DFT results

ωB97M-V/SMD//B3LYP-D4 predicts that the reaction intermediate for In–O bond cleavage by F⁻ in In(OH)2(H2O)-OIn(OH)2(H2O) (In2O3 cluster model) in aqueous solution (3 further explicit waters, etchant at 1 mol/L, a path on which the metal first binds the new group; at this point: with the bond whole and a new group other than water on the metal) has a In-O Wiberg bond order (bond to the leaving group) of 0.35.